Computed values

SiH2I2 adsorbed on a full inhibitor layer of butanethiol (bound by BuSH → C4H9S* + ½ H2; 5.6 per nm²) on bare TiN(100) surface (1.78 nm² cell) was studied in r2SCAN+rVV10 (remark: not checked against measurements; the reference layer relaxed to a lower form), where its molecular adsorption energy (negative if bound) equals -0.29 eV.
Within rev-vdW-DF2//r2SCAN+rVV10, bis(tert-butylimido)bis(dimethylamido)molybdenum adsorbed on clean (110) facet of W (1.48 nm² cell) (remark: this method missed its lab check on desorption) is found to have a molecular adsorption energy (negative if bound) of -4.83 eV.
(benzene)(1,3-cyclohexadiene)ruthenium adsorbed on a full inhibitor layer of acetic acid (bound by AcOH + OH* → C2H3O2* + H2O; 3.4 per nm²), less one molecule per cell, on amorphous SiO2 with 4.1 OH per 100 Å² of surface (1.45 nm² cell) was studied in optB88-vdW//r2SCAN+rVV10 (remark: not checked against measurements; one patch of a glass that a learned potential made; the slab has a lower form), where its molecular adsorption energy (negative if bound) equals -0.93 eV.
MoO2Cl2 adsorbed on a full inhibitor layer of (dimethylamino)trimethylsilane (bound by SiMe3(NMe2) + H* → SiC3H9* + C2H7N; 2.5 per nm²), less one molecule per cell, on amorphous HfO2 with 6.7 OH per nm² (1.19 nm² cell) was studied in rev-vdW-DF2//r2SCAN+rVV10 (remark: not checked against measurements; one patch of a glass that a learned potential made), where its molecular adsorption energy (negative if bound) equals -1.21 eV.
Within r2SCAN+rVV10, tetrakis(dimethylamido)hafnium adsorbed on a full inhibitor layer of 3-hexyne (bound by hexyne → C6H9* + ½ H2; 2.7 per nm²), less one molecule per cell, on clean (111) facet of Cu (1.48 nm² cell) (remark: not checked against measurements) is found to have a molecular adsorption energy (negative if bound) of -0.93 eV.
MoCl5 adsorbed on a full inhibitor layer of thiophene (bound by thiophene → C4H4S*; 2.6 per nm²), less one molecule per cell, on clean (110) facet of Mo (1.54 nm² cell) was studied in optB88-vdW//r2SCAN+rVV10 (remark: not checked against measurements), where its molecular adsorption energy (negative if bound) equals -3.68 eV.
RuO4 adsorbed on a full inhibitor layer of butyltrihydroxysilane (bound by Si(nBu)(OH)3 + NH2* → SiC4H11O3* + NH3; 3.4 per nm²), less one molecule per cell, on a-Si3N4 with 4.3 NH2/nm² and 4.3 NH/nm² (1.16 nm² cell) was studied in HSE06-D3(BJ)//r2SCAN+rVV10 (remark: not checked against measurements; one patch of a glass that a learned potential made; the reference layer relaxed to a lower form; the slab has a lower form), where its molecular adsorption energy (negative if bound) equals -0.81 eV.
(1-ethyl-1,4-cyclohexadiene)(ethylbenzene)ruthenium adsorbed on a full inhibitor layer of bis(dimethylamino)dimethylsilane (bound by SiMe2(NMe2)2 → SiC6H17N2* + ½ H2; 1.9 per nm²) on clean (0001) facet of Ru (1.57 nm² cell) was studied in rev-vdW-DF2//r2SCAN+rVV10 (remark: not checked against measurements), where its molecular adsorption energy (negative if bound) equals -0.68 eV.